Simulation summary

CsNa₂Se₄V (I4̄2m)
functional: DFT-r2SCAN
single-crystal elastic constant C33: 26.63 GPa
single-crystal elastic constant C44: 4.79 GPa
Hill-averaged Poisson ratio: 0.344
longitudinal sound speed in the polycrystalline material: 2.905 km/s
S-wave velocity of the polycrystalline material: 1.418 km/s
Θ_D (elastic): 149.5 K

Cs5AuO2Se (P4/mmm)
functional: DFT-PBEsol
single-crystal elastic constant C33: 52.63 GPa
single-crystal elastic constant C44: 5.09 GPa
Hill-averaged Poisson ratio: 0.332
longitudinal sound speed in the polycrystalline material: 2.577 km/s
S-wave velocity of the polycrystalline material: 1.292 km/s
Θ_D (elastic): 130.3 K

PdPtAuZn (I4/mmm)
functional: DFT-PBEsol
single-crystal elastic constant C33: 215.7 GPa
single-crystal elastic constant C44: 88.14 GPa
Hill-averaged Poisson ratio: 0.387
longitudinal sound speed in the polycrystalline material: 4.054 km/s
S-wave velocity of the polycrystalline material: 1.741 km/s
Θ_D (elastic): 238.4 K

Cs₃F₃O₃Te (R3)
functional: DFT-PBEsol
single-crystal elastic constant C33: 36.12 GPa
single-crystal elastic constant C44: 17.16 GPa
Hill-averaged Poisson ratio: 0.344
longitudinal sound speed in the polycrystalline material: 3.061 km/s
S-wave velocity of the polycrystalline material: 1.491 km/s
Θ_D (elastic): 180.0 K